First-principles data

Calculations on the reaction [CHO2]* + HfCl4 → Cl* + [CHO2]HfCl3* at a full inhibitor layer of HCOOH (bound by HCOOH + OH* → CHO2* + H2O; 6.7 per nm²) on amorphous HfO2 surface bearing 6.7 OH groups per nm² (10 Pa gas pressure, 1.19 nm² cell) with transition-state theory on ωB97M-V//r²SCAN+rVV10 (remark: not checked against measurements; from a constrained structure, not a true saddle; one patch of a glass that a learned potential made; the constraint may raise the top; the top lies beyond the product, and no barrier on the way was located; with estimated vibrations) yield a log₁₀ of the forward reaction rate per surface site (s⁻¹) at 250 °C, back reaction ignored of 4.1.
Calculations on the etch step (*Si)3Si• + CH2F2(g) → (*Si)3SiF + CH2F(g) (the dangling bond taking F from CH2F2) on H-Si(111) surface with each top Si atom singly terminated (cell area 1.15 nm²) with r²SCAN+rVV10 (remark: this method missed its lab check on barriers; semilocal DFT tends to lower or remove radicals' barriers) yield an activation energy E_a with respect to the adsorbed reactant state of 0.97 eV, a transition-state energy minus the sum of the isolated reactant energies of 0.79 eV, a reverse activation energy relative to the adsorbed products of 1.60 eV and an effective activation energy E_a,eff (largest rise from any state to any subsequent state, desorption included) of 0.97 eV.
With ωB97X-D3(BJ), we obtain for gaseous Al(CH3CH(CH3)O)(C2H5)(CH3) a magnitude of the dipole moment of 0.93 D.
With PBE0-D3(BJ)/SMD//B3LYP-D4, we obtain for the In–O bond-breaking step in the wet etching of In2O3 (modeled by the In(OH)2(H2O)-OIn(OH)2(H2O) cluster) by CH3COOH(aq) (alternative path (not the lowest found) with the incoming ligand adding to the metal first, 3 extra explicit waters, 1 M etchant) (remark: this method missed its lab check; the metal has fewer neighbors than in many solids, so may react far more easily than its film; the metal may hold too few waters; ωB97M-V's barriers on metals are below measured ones; forms with a further bridge, which can be much lower, were left out) a largest free energy barrier at 25 °C measured from the reactants or any preceding minimum of 43.4 kJ/mol.
With DFT-r2SCAN, we obtain for interstitial H next to interstitial H in β-Ga2O3 in C2/m (charge 0, Cs symmetry, atom: the other of the defect's two H, with 1 H as neighbours) (remark: the structure may be metastable in r2SCAN) an ω_E (stiffest axis, all other atoms clamped) of 3159 cm⁻¹, a middle principal Einstein frequency of the atom with the rest of the lattice held fixed of 885 cm⁻¹ and a single-atom vibrational frequency in the softest direction with all other atoms frozen of 758 cm⁻¹.
Calculations on the metal-to-metal interface of fcc Rh(111) with an interfacial S dose of 3.6 × 10¹⁴ at/cm² (stacking from bottom to top, close-packed rows parallel, leads aligned) with DFT-r2SCAN (remark: this method missed its lab check; an idealized interface; the parted faces rebuild; it has moments that may be an artifact) yield an interface-stack work of separation, weakest plane of 3.34 J m-2.
Calculations on an O atom (bonded to 2 In and 2 Ga at 1.88 to 2.27 Å) in low-density non-crystalline InGaZnO4 (mass density 4.75 g/cm³) (non-defective cell, melt-quench realization 3) with DFT-r2SCAN (remark: such values missed their lab check; a learned potential made the glass) yield a ¹⁷O quadrupolar coupling constant C_Q of 2.54 MHz and an asymmetry η_Q of the quadrupole coupling tensor of 0.64.
Calculations on one N2 molecule in hydrogenated amorphous silicon, with 10% H (modelled as H12Si108) with transition-state theory on r²SCAN+rVV10 (remark: not checked against measurements; a learned potential made the glass; for the intact gas, which may also react with the glass; may be too low, as a cell with no path isn't counted; uncertain by an order of magnitude or more; a real film may be far more permeable; in some cells the gas is partly an ion, which semilocal DFT favours) yield a log10 permeability in mol/(m s Pa) at 25 °C (dilute-gas limit, median of 3 cells) of -59.5, a log10 permeability in mol/(m s Pa) at 200 °C (dilute-gas limit, median of 3 cells) of -43.2 and a log10 permeability in mol/(m s Pa) at 400 °C (dilute-gas limit, median of 3 cells) of -35.0.